First-principles data

Compound  Symmetry  System  Theory  Remark  Calculated band gap [eV]
Cu6Ni  R-3, No. 148  -  PBEsol+DMFT  -  0.00
AlNaS2  I-42d, No. 122  with the lattice vectors of AgAlS2  GGA-PBEsol  -  3.72
Ta5Sc  Cm, No. 8  at 1 gigapascals  LDA  -  0.00
Ga3Cr  I4/mmm, No. 139  -  GGA-PBEsol  not the ground state  0.00
SnGe3O6  R3, No. 146  -  HSE  -  3.89
Pt2ZrSSe5  P3m1, No. 156  -  HSE06+D3(BJ)  -  0.00
AgSbGa2S5  -  sheet  r²SCAN  -  0.00
lithium tetraselenophosphate  Pmn21, No. 31  -1.6% (010) biaxial strain  HSE  -  2.91